{"compound": "Co4Pt5Cu", "space_group": "P4/mmm", "system": "(101) surface, 10.6 Å film", "method": "HSE06 hybrid DFT", "remark": "doubtful: it includes the strain energy of another functional's geometry", "γ_surf [J m-2]": 1.73}
{"compound": "As2CoLaNi(1 0 0) slab", "space_group": "No. 119", "system": "6.1 Å film", "method": "HSE06 hybrid DFT", "remark": "doubtful: it includes the strain energy of another functional's geometry", "γ_surf [J m-2]": 1.32}
{"compound": "AcHO2(1 0 0) slab", "space_group": "No. 11", "system": "13.0 Å film", "method": "r2SCAN meta-GGA", "γ_surf [J m-2]": 0.55}
{"compound": "Hg2SiTe4(1 0 1) slab", "space_group": "No. 121", "system": "11.1 Å film", "method": "HSE06 hybrid DFT", "γ_surf [J m-2]": 0.12}
{"compound": "P2Sc3(0 1 0) slab", "space_group": "No. 62", "system": "5.6 Å film", "method": "WC", "remark": "doubtful: it includes the strain energy of another functional's geometry", "γ_surf [J m-2]": 1.85}
{"compound": "FeLa2O6Pd(11-20) slab", "space_group": "No. 148", "system": "8.5 Å film", "method": "r2SCAN+rVV10", "remark": "not the ground state; doubtful: it includes the strain energy of another functional's geometry", "γ_surf [J m-2]": 1.10}
{"compound": "Y2SiSe", "space_group": "R-3m", "system": "(10-10) surface, 7.0 Å film", "method": "r2SCAN meta-GGA", "γ_surf [J m-2]": 1.57}
{"compound": "Ag2GaSr2(0 1 0) slab", "space_group": "No. 15", "system": "12.1 Å film", "method": "HSE06 hybrid DFT", "remark": "doubtful: it includes the strain energy of another functional's geometry", "γ_surf [J m-2]": 0.64}
{"compound": "Au2Mg4Pd(0001) slab", "space_group": "No. 166", "system": "21.9 Å film", "method": "r2SCAN+SOC", "γ_surf [J m-2]": 0.88}
{"compound": "NiRu5(10-10) slab", "space_group": "No. 155", "system": "8.0 Å film", "method": "BEEF-vdW", "remark": "doubtful: it includes the strain energy of another functional's geometry", "γ_surf [J m-2]": 3.13}
{"compound": "Br3KSn(1 0 0) slab", "space_group": "No. 63", "system": "8.6 Å film", "method": "PET-OMAD-S (machine-learned potential)", "γ_surf [J m-2]": 0.17}
{"compound": "BaPdP", "space_group": "I41md", "system": "(100) surface, 6.6 Å film", "method": "WC", "remark": "doubtful: it includes the strain energy of another functional's geometry", "γ_surf [J m-2]": 1.05}